Calculated properties

formula; symmetry; system; method; remark; result
α-quartz SiO2; -; Mg–Sn complex (MgSi–SnSi), total magnetic moment 0 μB for q = 0 and 1 μB for q = -1; HISS; "it has rearranged away from the named sites; a lower electronic state was found; one vibration describes it poorly; the carrier changes its orbital on the way; from an extrapolated curve; such barriers missed their lab check, and real ones can be far lower"; classical capture barrier from the configuration-coordinate curves (electron capture at charge 0) 0.01 eV
ferroelectric orthorhombic HfO2; -; Lu dopant on a Hf site (LuHf), total magnetic moment 1 μB for q = 0 and 0 μB for q = -1; DD-r²SCAN; "the same atoms are lower as another defect; from an extrapolated curve; such barriers missed their lab check, and real ones can be far lower"; "classical capture barrier from the configuration-coordinate curves (hole capture at charge -1) 0.00 eV; Marcus capture barrier (hole capture at charge -1) 0.01 eV"
bixbyite In2O3; Ia-3; vacancy of O next to a vacancy of O, net spin 1 μB at charge +3 and 0 μB at charge +2, in a metastable form at charge +3; DFT-r2SCAN; "one charge is never the lowest (negative U); the pair isn't bound at some charges; the host also self-traps holes; such barriers missed their lab check, and real ones can be far lower"; "classical capture barrier from the configuration-coordinate curves (hole capture at charge +2) 0.00 eV; Marcus capture barrier (hole capture at charge +2) 0.00 eV"
wurtzite GaN; P6_3mc, No. 186; Ag dopant on a Ga site (AgGa), total magnetic moment 3 μB for q = +1 and 2 μB for q = 0; DFT-r2SCAN; "from an extrapolated curve; such barriers missed their lab check, and real ones can be far lower"; classical capture barrier from the configuration-coordinate curves (electron capture at charge +1) 2.23 eV
InGaZnO4; P2/m; N on O's site next to a vacancy of O, with its cations ordered, on the O site with 2 Ga + 2 Zn neighbours at a mean 2.03 Å and the O site with 3 In + 1 Zn neighbours at a mean 2.12 Å, net spin 1 μB at charge +2 and 0 μB at charge +1, in a metastable form at charge +1; DFT-r2SCAN; "the pair isn't bound at some charges; such barriers missed their lab check, and real ones can be far lower"; "classical capture barrier from the configuration-coordinate curves (electron capture at charge +2) 0.02 eV; Marcus capture barrier (electron capture at charge +2) 0.02 eV; classical capture barrier from the configuration-coordinate curves (hole capture at charge +1) 0.02 eV; Marcus capture barrier (hole capture at charge +1) 0.02 eV"
4H-SiC; -; P–H complex (P_Si–H_i), hexagonal Si site, spin moment 1 μB in charge state +1 and 0 μB in charge state 0, metastable in charge state +1; DD-r²SCAN; "one charge is never the lowest (negative U); such barriers missed their lab check, and real ones can be far lower"; "classical capture barrier from the configuration-coordinate curves (electron capture at charge +1) 2.30 eV; Marcus capture barrier (electron capture at charge +1) 1.12 eV; classical capture barrier from the configuration-coordinate curves (hole capture at charge 0) 0.00 eV; Marcus capture barrier (hole capture at charge 0) 0.00 eV"
zincblende Si0.5Ge0.5; -; interstitial Co (Co_i), ordered compound, not a random alloy, M_tot(q = +1) = 2 μB, M_tot(q = 0) = 3 μB; DFT-HSE06; such barriers missed their lab check, and real ones can be far lower; "classical capture barrier from the configuration-coordinate curves (electron capture at charge +1) 0.17 eV; Marcus capture barrier (electron capture at charge +1) 0.12 eV"
wurtzite AlN; P6_3mc, No. 186; Y–vacancy complex (YAl–VAl), μ_tot(q = +1) = 2 μB, μ_tot(q = 0) = 3 μB, q = 0 in a metastable atomic configuration; DD-r²SCAN; "the same atoms are lower as another defect; a lower electronic state was found; from an extrapolated curve; such barriers missed their lab check, and real ones can be far lower"; classical capture barrier from the configuration-coordinate curves (hole capture at charge 0) 1.55 eV
beta-Si3N4; -; interstitial Ir (Ir_i), μ_tot(q = -2) = 1 μB, μ_tot(q = -3) = 0 μB, q = -3 in a metastable atomic configuration; DFT-HSE06; "one charge is never the lowest (negative U); such barriers missed their lab check, and real ones can be far lower"; "classical capture barrier from the configuration-coordinate curves (electron capture at charge -2) 0.10 eV; Marcus capture barrier (electron capture at charge -2) 0.13 eV"
c-Si; -; Se–vacancy pair (SeSi–VSi), total magnetic moment 1 μB for q = +1 and 2 μB for q = 0; DFT-r2SCAN; "the spin is unsure; the carrier changes its orbital on the way; from an extrapolated curve; such barriers missed their lab check, and real ones can be far lower"; "classical capture barrier from the configuration-coordinate curves (electron capture at charge +1) 0.10 eV; classical capture barrier from the configuration-coordinate curves (hole capture at charge 0) 0.05 eV"
monoclinic Ga2O3; -; C dopant on an O site (CO), O sublattice position coordinated by 3 Ga atoms, mean separation 1.91 Å, total spin magnetization 1 μB (charge state +3), 0 μB (charge state +2), metastable state of the +2 defect; DFT-HSE06; "it has rearranged away from the named sites; one charge is never the lowest (negative U); the host also self-traps holes; such barriers missed their lab check, and real ones can be far lower"; "classical capture barrier from the configuration-coordinate curves (hole capture at charge +2) 0.24 eV; Marcus capture barrier (hole capture at charge +2) 0.12 eV"
monoclinic ZrO2; P2_1/c, No. 14; Si dopant on a Zr site (SiZr), μ_tot(q = 0) = 0 μB, μ_tot(q = -1) = 1 μB, q = 0 in a metastable atomic configuration; DD-r²SCAN; "from an extrapolated curve; such barriers missed their lab check, and real ones can be far lower"; "classical capture barrier from the configuration-coordinate curves (electron capture at charge 0) 0.16 eV; Marcus capture barrier (electron capture at charge 0) 0.08 eV"
sapphire (Al2O3); -; interstitial Au (Au_i), μ_tot(q = +3) = 0 μB, μ_tot(q = +2) = 1 μB, q = +2 in a metastable atomic configuration; HISS; "the same atoms are lower as another defect; one vibration describes it poorly; such barriers missed their lab check, and real ones can be far lower"; classical capture barrier from the configuration-coordinate curves (hole capture at charge +2) 0.77 eV